Simulation summary

Compound  Case  Method  Remark  Vacuum level shift relative to the unmodified surface, referenced to the electrostatic potential deep in the slab [eV]
Ge(111):H (one H per top Ge atom) after 4.8 nm⁻² of the H is displaced by F  1.25 nm² slab cell  RPBE//r2SCAN+rVV10  r2SCAN+rVV10 missed its lab check on level shifts  1.75
22.4 F/nm² adsorbed on the initially bare 4H-SiC (11-20) surface  1.07 nm² slab cell  rev-vdW-DF2//r2SCAN+rVV10  a rebuilt layer, which a real surface needn't reach; r2SCAN+rVV10 missed its lab check on level shifts  1.50